{"formula": "monoclinic Sc3Hf2ZrIr6", "sg": "C2/m", "xc": "r2SCAN+SOC", "remark": "doubtful: it includes the strain energy of another functional's geometry", "mixing energy relative to ScHfIr2 and ScZrIr2 in the Cmmm structure [meV per atom]": 0.366}